DFT results

PET-OMAD-S (machine-learned potential) run on Y3Rh2AuIn3 in P31m, trigonal, neutral In_{Rh}, 27-atom cell, from the pure elements finished: formation energy = 0.53 eV
DFT-HSE06 run on Sr2Pt4Zn3Al in P-4m2, tetragonal, neutral V_{Zn} (4-fold site), 40-atom cell, from the pure elements (remark: doubtful: it includes the strain energy of another functional's geometry) finished: formation energy = 1.44 eV
N12 run on Pd5AuIn4 in P4/mmm, tetragonal, neutral V_{Pd} (next to 4 Au, 4 In and 6 Pd), 40-atom cell, from the pure elements (remark: doubtful: it includes the strain energy of another functional's geometry) finished: formation energy = 1.25 eV
PET-MAD-S 1.6 (machine-learned potential) run on CaRu2Zn2B in P4/mmm, tetragonal, neutral V_{Ru}, 24-atom cell, from the pure elements finished: formation energy = 1.94 eV
DFT-PBEsol run on La5Sb3Br in P63/mcm, neutral La vacancy (8-fold site), 36-atom cell, from the pure elements finished: formation energy = 1.79 eV
DFT-r2SCAN run on La5Ir2O12 in C2/m, neutral O vacancy (site 1 of 4), 38-atom cell, from the pure elements finished: formation energy = 3.35 eV
r2SCAN+SOC run on TaW7 in P-4m2, tetragonal, neutral V_{W} (site 3 of 3), 32-atom cell, W-rich (remark: doubtful: it includes the strain energy of another functional's geometry) finished: formation energy = 4.29 eV
PET-MAD-S 1.6 (machine-learned potential) run on Ba2Pd3AgSb4 in P-4m2, tetragonal, neutral Ba_{i}, 30-atom cell, from the pure elements finished: formation energy = 2.83 eV
optB88-vdW run on GaAl2As3 in Pm, monoclinic, neutral V_{Ga} (site 1 of 2), 24-atom cell, from the pure elements (remark: doubtful: it includes the strain energy of another functional's geometry) finished: formation energy = 3.17 eV
DFT-PBEsol run on NiBi2PtO6 in R3, rhombohedral, neutral H_{i}, 30-atom cell, from the pure elements finished: formation energy = 0.27 eV
DFT-PBEsol run on CaPdSeO6 in P312, neutral H interstitial, 27-atom cell, from the pure elements finished: formation energy = -0.13 eV
PET-OMat-S (machine-learned potential) run on PdNi3N in Cm, monoclinic, neutral V_{N} (4-fold site), 30-atom cell, from the pure elements finished: formation energy = 0.07 eV
BEEF-vdW run on InGa3N2As2 in Pm, neutral In-on-As antisite (next to 3 Ga and 1 In), 32-atom cell, from the pure elements (remark: doubtful: it includes the strain energy of another functional's geometry) finished: formation energy = 2.23 eV
SevenNet-l3i5 (machine-learned potential) run on InAl7N8 in Cm, monoclinic, neutral V_{Al} (site 1 of 5), 32-atom cell, from the pure elements finished: formation energy = 8.82 eV
DFT-HSE06 run on La5Rh2Bi in Fmmm, orthorhombic, neutral Bi_{i}, 32-atom cell, from the pure elements (remark: doubtful: it includes the strain energy of another functional's geometry) finished: formation energy = -1.01 eV
DFT-r2SCAN run on Ti5TaSb2 in P-4m2, tetragonal, neutral V_{Sb}, 32-atom cell, from the pure elements finished: formation energy = 4.50 eV
DFT-HSE06 run on V6IrGa in Pm-3, neutral V vacancy, 32-atom cell, from the pure elements (remark: doubtful: it includes the strain energy of another functional's geometry) finished: formation energy = 3.20 eV
DFT (LDA) run on Mn3FeSi4 in R3, rhombohedral, neutral V_{Si} (next to 1 Fe, 6 Mn and 6 Si), 32-atom cell, from the pure elements (remark: doubtful: it includes the strain energy of another functional's geometry) finished: formation energy = 4.00 eV
DFT-HSE06 run on Y6C3Se2 in C2/m, monoclinic, neutral B_{i}, 33-atom cell, from the pure elements (remark: doubtful: it includes the strain energy of another functional's geometry) finished: formation energy = 1.18 eV
DFT-PBEsol run on Hf2ZrFe4Ge4 in C2/m, monoclinic, neutral Hf_{Ge} (6-fold site), 33-atom cell, from the pure elements finished: formation energy = 2.03 eV
MS-PBEl run on Ti4Zn in I4/mmm, neutral Ti-on-Zn antisite, 25-atom cell, Ti-rich (remark: doubtful: it includes the strain energy of another functional's geometry) finished: formation energy = 0.77 eV
r2SCAN+D3(BJ) run on TiHfTaSe6 in P3m1, trigonal, neutral H_{i}, 36-atom cell, from the pure elements finished: formation energy = 0.71 eV
DFT (LDA) run on Sc3In2AlN6 in P2/m, monoclinic, neutral V_{N} (next to 2 In and 4 Sc), 24-atom cell, from the pure elements (remark: doubtful: it includes the strain energy of another functional's geometry) finished: formation energy = 3.28 eV
MACE-MPA-0 (machine-learned potential) run on NbCo2Al3 in P4/mmm, neutral Al vacancy (4-fold site), 24-atom cell, from the pure elements finished: formation energy = 2.93 eV
r2SCAN+D3(BJ) run on Sr2Zn5Sn3 in P4mm, tetragonal, neutral Sn_{Zn} (next to 2 Sn and 2 Zn), 30-atom cell, from the pure elements finished: formation energy = 0.17 eV
DFT-PBEsol run on La2AgAu3Sn4 in P-4m2, neutral Au vacancy (5-fold site), 30-atom cell, from the pure elements finished: formation energy = 0.76 eV
DFT-PBEsol run on Mg3CdSn2O8 in C2/m, monoclinic, neutral V_{Mg} (4-fold site), 28-atom cell, from the pure elements (remark: doubtful) finished: formation energy = 8.09 eV
r2SCAN+D3(BJ)-ATM run on Ti6Al2O in Fm-3m, neutral Al vacancy, 36-atom cell, from the pure elements finished: formation energy = 4.28 eV
DFT-HSE06 run on AgNiTe2 in R-3m, rhombohedral, neutral O_{i}, 28-atom cell, from the pure elements (remark: doubtful: it includes the strain energy of another functional's geometry) finished: formation energy = -0.48 eV
DFT-r2SCAN run on Ti2Ru2NiAl in P3m1, trigonal, neutral V_{Al}, 36-atom cell, from the pure elements finished: formation energy = 3.24 eV
SCAN+rVV10 run on CsMg4PAs2 in P4/mmm, neutral Cs interstitial, 32-atom cell, from the pure elements (remark: doubtful: it includes the strain energy of another functional's geometry) finished: formation energy = 3.33 eV
AM05 run on CaPd4In2Sn in R-3m, rhombohedral, neutral Ca_{In}, 32-atom cell, from the pure elements (remark: doubtful: it includes the strain energy of another functional's geometry) finished: formation energy = -0.26 eV